A Ga atom (with a share of the trapped electrons; neighbours O at 1.88, 1.94 and 2.00 Å; nearest metal Zn at 2.42 Å; 4.23 Å from the defect) at interstitial H (charge -1; as a hydroxyl; nearest metals Zn at 2.4 Å, Zn at 2.4 Å, Zn at 2.5 Å, In at 2.8 Å and In at 2.9 Å) in a-InGaZnO (In:Ga:Zn = 3:1:2) was studied in DFT-r2SCAN (remark: such values missed their lab check; a learned potential made the glass; metals trap two of the electrons, and in HSE06 such forms are almost never as stable as charge +1), where its C_Q (e²qQ/h) of ⁷¹Ga equals -28.3 MHz and its quadrupolar asymmetry equals 0.61.
A Ga atom (bonded to 4 O; 2.64 Å from the defect) at an O vacancy holding two H (charge +2; as one H on metal and a hydroxyl; the missing O was bonded to 3 Ga; nearest metals Ga at 2.0 Å, Ga at 2.2 Å, Ga at 2.6 Å, Ga at 3.2 Å and Ga at 3.4 Å) in amorphous InGaO_x (In/Ga = 1/5) was studied in HSE06 on r2SCAN geometries (remark: such values missed their lab check; a learned potential made the glass), where its C_Q (e²qQ/h) of ⁷¹Ga equals 15.5 MHz.
Within LAK on r2SCAN geometries, a Ga atom (neighbours O at 1.83, 1.84 and 1.87 Å; H at 1.65 Å; nearest metal Zn at 3.10 Å; 1.65 Å from the defect) at an O vacancy holding one H (charge +1; as H on metal; the missing O was bonded to 1 Ga and 2 Zn; nearest metals Ga at 1.9 Å, Zn at 2.1 Å, Zn at 2.2 Å, Zn at 3.0 Å and Ga at 3.0 Å) in low-density a-InGaZnO4 model with ρ = 5.24 g·cm⁻³ (remark: such values missed their lab check; a learned potential made the glass; includes a lasting rearrangement of the glass) is found to have a C_Q (e²qQ/h) of ⁷¹Ga of -14.4 MHz and a quadrupolar asymmetry of 0.45.
Within LAK on r2SCAN geometries, a Ga atom (bonded to 5 O; 3.01 Å from the defect) at interstitial H (charge +1; as a hydroxyl; nearest metals In at 2.5 Å, Ga at 2.5 Å, In at 2.6 Å, Ga at 3.0 Å and Ga at 3.0 Å) in amorphous In-Ga-Zn oxide (In:Ga:Zn = 1:2:1) (remark: such values missed their lab check; a learned potential made the glass; includes a lasting rearrangement of the glass) is found to have a C_Q (e²qQ/h) of ⁷¹Ga of 9.4 MHz.
Within DFT-r2SCAN, a Ga atom (bonded to 4 O; 3.11 Å from the defect) at an O vacancy (charge +2; the missing O was bonded to 1 In, 1 Ga and 2 Zn; nearest metals Zn at 1.8 Å, In at 2.3 Å, Zn at 2.5 Å, Zn at 3.0 Å and Ga at 3.1 Å) in a-InGaZnO (In:Ga:Zn = 1:1:2) (remark: such values missed their lab check; a learned potential made the glass; includes a lasting rearrangement of the glass; the sign means little, as η is near 1) is found to have a C_Q (e²qQ/h) of ⁷¹Ga of -19.9 MHz and a quadrupolar asymmetry of 0.97.
Within r2SCAN with semicore states, a Ga atom (bonded to 4 O at 1.82 to 1.89 Å) (the lower in coupling of 2 such) in amorphous In-Ga-Zn oxide (In:Ga:Zn = 1:3:2) (defect-free, quenched sample 2) (remark: such values missed their lab check; a learned potential made the glass; the sign means little, as η is near 1) is found to have a C_Q (e²qQ/h) of ⁷¹Ga of 10.6 MHz.
Within HSE06 on r2SCAN geometries, a Ga atom (bonded to 4 O; to 5 O without the defect; 2.45 Å from the defect) at an O vacancy holding one H (charge -1; as H on metal; the missing O was bonded to 3 Ga; nearest metals Ga at 1.6 Å, Ga at 1.9 Å, Ga at 2.4 Å, Ga at 3.2 Å and Ga at 3.5 Å) in amorphous Ga2O3 (remark: such values missed their lab check; a learned potential made the glass; metals trap two of the electrons, and in HSE06 such forms are almost never as stable as charge +1) is found to have a C_Q (e²qQ/h) of ⁷¹Ga of 28.3 MHz.
Within LAK on r2SCAN geometries, a Ga atom (bonded to 4 O; 2.69 Å from the defect) at interstitial H (charge -1; as a hydroxyl; nearest metals Zn at 2.5 Å, In at 2.7 Å, Ga at 2.7 Å, Ga at 2.9 Å and Ga at 3.0 Å) in a-InGaZnO (In:Ga:Zn = 2:1:2) (remark: such values missed their lab check; a learned potential made the glass; it may ionize in a larger cell; metals trap two of the electrons, and in HSE06 such forms are almost never as stable as charge +1; includes a lasting rearrangement of the glass) is found to have a C_Q (e²qQ/h) of ⁷¹Ga of -17.1 MHz.
A Ga atom (with a share of the trapped electrons; neighbours O at 1.88, 1.89 and 1.98 Å; nearest metal In at 2.66 Å; 1.42 Å from the defect) at an O vacancy (charge 0; the missing O was bonded to 1 In and 2 Ga; nearest metals Ga at 1.4 Å, In at 1.9 Å, Ga at 2.0 Å, In at 3.5 Å and In at 3.6 Å) in a-InGaZnO (In:Ga:Zn = 4:1:1) was studied in DFT-r2SCAN (remark: such values missed their lab check; a learned potential made the glass), where its C_Q (e²qQ/h) of ⁷¹Ga equals 15.7 MHz and its quadrupolar asymmetry equals 0.39.
A Ga atom (bonded to 4 O; 3.10 Å from the defect) at interstitial H (charge -1; as a hydroxyl; nearest metals Ga at 2.4 Å, In at 2.8 Å, In at 2.9 Å, In at 3.1 Å and Ga at 3.1 Å) in a-InGaZnO (In:Ga:Zn = 3:2:1) was studied in LAK on r2SCAN geometries (remark: such values missed their lab check; a learned potential made the glass; metals trap two of the electrons, and in HSE06 such forms are almost never as stable as charge +1; includes a lasting rearrangement of the glass), where its C_Q (e²qQ/h) of ⁷¹Ga equals 24.3 MHz.
A Ga atom (bonded to 4 O; 3.22 Å from the defect) at an O vacancy holding one H (charge -1; as H on metal; the missing O was bonded to 2 In and 1 Ga; nearest metals Ga at 1.5 Å, In at 1.7 Å, In at 2.3 Å, Ga at 3.8 Å and In at 3.9 Å) in amorphous In-Ga-Zn oxide (In:Ga:Zn = 2:1:1) was studied in LAK on r2SCAN geometries (remark: such values missed their lab check; a learned potential made the glass; metals trap two of the electrons, and in HSE06 such forms are almost never as stable as charge +1), where its C_Q (e²qQ/h) of ⁷¹Ga equals 17.3 MHz.
Within HSE06 on r2SCAN geometries, a Ga atom (bonded to 5 O; to 4 O without the defect; 3.86 Å from the defect) at interstitial H (charge +1; as a hydroxyl; nearest metals Ga at 2.3 Å, Zn at 2.5 Å, Ga at 2.5 Å, Ga at 2.5 Å and Zn at 2.8 Å) in a-InGaZnO (In:Ga:Zn = 1:4:1) (remark: such values missed their lab check; a learned potential made the glass) is found to have a C_Q (e²qQ/h) of ⁷¹Ga of 10.8 MHz.
Within DFT-r2SCAN, a Ga atom (bonded to 4 O; 3.73 Å from the defect) at interstitial H (charge -1; as a hydroxyl; nearest metals Ga at 2.2 Å, Ga at 2.4 Å, Zn at 2.4 Å, Zn at 2.6 Å and Zn at 2.7 Å) in amorphous GaZnO_x (Ga/Zn = 1/1) (remark: such values missed their lab check; a learned potential made the glass; metals trap two of the electrons, and in HSE06 such forms are almost never as stable as charge +1; includes a lasting rearrangement of the glass) is found to have a C_Q (e²qQ/h) of ⁷¹Ga of 20.2 MHz and a quadrupolar asymmetry of 0.67.
A Ga atom (with a share of the trapped electrons; neighbours O at 1.86, 1.90 and 1.97 Å; nearest metal Zn at 2.46 Å; 3.35 Å from the defect) at interstitial H (charge -1; as a hydroxyl; nearest metals Ga at 2.3 Å, Zn at 2.8 Å, Ga at 3.0 Å, Ga at 3.1 Å and Ga at 3.1 Å) in amorphous GaZnO_x (Ga/Zn = 5/1) was studied in DFT-r2SCAN (remark: such values missed their lab check; a learned potential made the glass; metals trap two of the electrons, and in HSE06 such forms are almost never as stable as charge +1), where its C_Q (e²qQ/h) of ⁷¹Ga equals -27.1 MHz and its quadrupolar asymmetry equals 0.77.
A Ga atom (bonded to 4 O; 3.78 Å from the defect) at interstitial H (charge +1; as a hydroxyl; nearest metals In at 2.7 Å, Ga at 2.7 Å, In at 2.7 Å, Ga at 2.8 Å and In at 2.9 Å) in amorphous InGaO_x (In/Ga = 1/1) was studied in LAK on r2SCAN geometries (remark: such values missed their lab check; a learned potential made the glass; includes a lasting rearrangement of the glass), where its C_Q (e²qQ/h) of ⁷¹Ga equals 8.0 MHz.
Within HSE06 on r2SCAN geometries, a Ga atom (bonded to 4 O; 2.91 Å from the defect) at interstitial H (charge -1; as a hydroxyl; nearest metals Zn at 2.4 Å, Ga at 2.4 Å, Zn at 2.6 Å, Ga at 2.9 Å and Zn at 3.2 Å) in a-InGaZnO (In:Ga:Zn = 1:3:6) (remark: such values missed their lab check; a learned potential made the glass; it may ionize in a larger cell; metals trap two of the electrons, and in HSE06 such forms are almost never as stable as charge +1) is found to have a C_Q (e²qQ/h) of ⁷¹Ga of 11.4 MHz.